Simulation summary

| formula | space group | functional | remark | result | lab value |
|---|---|---|---|---|---|
| CrMn$_3$O$_6$ | R$\bar{3}$ | r2SCAN+U | - | shear modulus 95.9 GPa; Young's modulus 248 GPa; Poisson's ratio 0.29; D$_{calc}$ 5.06 g cm⁻³; B 196 GPa; A^U 0.12 | - |
| Ba4Ru3TaO12 | R-3m | r2SCAN shifted to the HSE06 gap | - | long-wavelength refractive index 2.76; high-frequency relative permittivity 7.61; n(589 nm) 2.20; long-wavelength birefringence 1.026; birefringence at 589 nm 0.880; direct absorption onset at α = 1 μm⁻¹ 1.62 eV | - |
| ScMg3Ag | Pnma | r²SCAN | - | on-site magnetic moment m_Sc 0.26 Bohr magnetons | - |
| PtMn$_2$Ta | P4/mmm | r²SCAN | - | mean imaginary dielectric constant ε₂ due to interband transitions at wavelengths of 800 to 2500 nm 31 | - |
| OsTe2Cl12 | P-1 | r2SCAN+rVV10 | - | distance between the nearest osmium and chlorine atoms 2.31 Å; distance between the nearest tellurium and chlorine atoms 2.33 Å | - |
| ScRbO$_2$ | P6$_3$/mmc | r²SCAN | - | E$_f$ -2.94 eV atom⁻¹ | - |
| pentamolybdenum trisilicide (Mo$_5$Si$_3$) | P6$_3$/mcm | r²SCAN | metallic, and in good metals electrons carry most of the heat | electronic thermal conductivity from the Wiedemann–Franz law at 300 K 10 W/(m K); K/μ 2.00; v$_l$ 7.17 km/s; transverse wave speed c$_T$ 3.92 km/s; average acoustic velocity 4.38 km/s; Debye temp. 535 K; minimum phonon thermal conductivity 1.4 W/(m K) | Mo5Si3 (I4/mcm): Debye temperature 521 K |
| PuLaNa$_2$Se$_4$ | P2/m | r2SCAN+rVV10 | - | magnetization M 0.00 μB/atom | - |